Pb [Im-3m] / PBEsol (remark: doubtful) / energy relative to the fcc structure: 46.90 meV/atom
4H-metallic silver, input structure in space group P63/mmc / LDA (remark: doubtful: it includes the strain energy of another functional's geometry) / energy relative to the fcc structure: 2.70 meV/atom
hexagonal close-packed calcium metal, initial space group Cmcm / MACE-MPA-0 (machine-learned potential) / energy relative to the fcc structure: 0.44 meV/atom